r2SCAN gives W4V5Ta (110) in P4/mmm, tetragonal (8.7 Å film) an E_surf of 2.96 J/m^2.

r2SCAN gives Si5CGe4 (010) in Cm, monoclinic (7.5 Å film) a valence band maximum below the vacuum level of 4.58 eV.

PBEsol predicts that a (001) thin film of Ta3GeSi5 (about 13 Å thick ({0001} on the underlying hexagonal axes)) has a workfunction of 4.29 eV.

mBEEF predicts that a cobalt dopant on a titanium site in titanium(IV) oxide-II (1 in 8) has a total magnetic moment per cell of 1 μB and a maximum local spin moment of 0.529 μB.

BEEF-vdW gives Ru2MnNb in C2/m, monoclinic a magnetic moment of 0.95 Bohr magnetons per atom.

r2SCAN gives GaIn2La6Ge in F222, orthorhombic a N(E) within ~0.4 eV of EF of 0.768 states/eV per atom.

r2SCAN gives a neutral cobalt-site vacancy (next to 10 Co and 2 Ga) in GaCo7 in Fm-3m, cubic (32-atom cell, Ga-rich) a defect formation enthalpy ΔHf of 1.41 eV.

HSE12s gives Zr substituting for W (15-fold site) in W5Si3 in C2/c (1 in 20) a N(E) within ~0.4 eV of EF of 0.393 states/eV per atom.

HSE06 gives Ge substituting for Al in MgSc2Ru4Al in P4/mmm (1 in 4) a N(E) within ~0.4 eV of EF of 0.670 states/eV per atom.

PBEsol gives Ga5VTi4 (110) in P4/mmm, tetragonal (5.8 Å film) an E_surf of 1.69 J/m^2.

HSE06 gives the (001) surface plane of marrite (PbAgAsS3) (10.8 Å film) a calculated lowest direct bandgap of 2.490 eV.

HSE06 gives a bismuth dopant on a lead site in MnPbMg2O6 in R3, rhombohedral (1 in 4) a calculated largest spacing between adjacent energy levels near the Fermi level of 0.898 eV, a calculated energy gap between occupied and unoccupied states of 0.683 eV, a total magnetic moment per cell of 11 μB and a maximum local spin moment of 2.799 μB.

r2SCAN gives the (100) surface of TaAu5 in C2/m (11.9 Å film) a workfunction of 4.50 eV.

HSE06 gives Zn substituting for Ca in CaTeO4 in Pbcn (1 in 8) a calculated largest spacing between adjacent energy levels near the Fermi level of 4.222 eV and a calculated energy gap between occupied and unoccupied states of 4.222 eV.

WC predicts that ordered Sr0.5Ca1.5Ge (110) in Pmc21, orthorhombic (4.3 Å film) has a calculated E_gap of 0.00 eV.

vdW-DF3-opt2 gives a neutral Sn vacancy (site 3 of 3) in PbSnS2 in C2/m (48-atom cell, from the pure elements) (remark: doubtful: it includes the strain energy of another functional's geometry) a defect formation enthalpy ΔHf of 1.40 eV.

r2SCAN predicts that Ni2Pd4Ge2Si (010) in Amm2, orthorhombic (16.3 Å film) has an E_surf of 1.66 J/m^2.

vdW-DF2 predicts that Co2CuNiP2 in P-4m2 (remark: doubtful: it includes the strain energy of another functional's geometry) has an energy relative to the composition-weighted average of CoNiP and CoCuP in their P4/nmm forms of 10.56 meV atom⁻¹.

PBEsol predicts that Al2Ga3N2Sb3 (010) in Cm, monoclinic (3.8 Å film) has a valence band maximum below the vacuum level of 5.19 eV.

EAM (force field) gives Cu7Au3 in C2/m, monoclinic a G_VRH of 51.88 GPa, a VRH-averaged elastic modulus E of 143.7 GPa, a Poisson's ratio from the Hill-averaged bulk and shear moduli of 0.385, an isotropic aggregate VP of 4.617 km s⁻¹, a S-wave velocity of the polycrystalline material of 1.996 km s⁻¹ and a ΘD (elastic) of 284.0 K.

LDA+U gives the (0001) surface of AmCl3 in P63/m (4.1 Å film) (remark: doubtful: the result may have an error that comes from the set-up or the analysis) a maximum local spin moment of 5.685 μB.

HSE06 predicts that Ge5Si4C in Imm2 (remark: doubtful: the average over energy may be far from the value at the Fermi level itself, and can even change the other way) has a N(E) within ~0.4 eV of EF of 0.022 states/eV per atom.

LDA predicts that AlGa2In2As5 (100) in I-4m2, tetragonal (8.2 Å film) has a conduction band minimum below the vacuum level of 4.09 eV.

r2SCAN gives the neutral boron interstitial in Mo3NbAs6 in Cm, monoclinic (30-atom cell) a largest host-atom relaxation distance of 0.225 Å.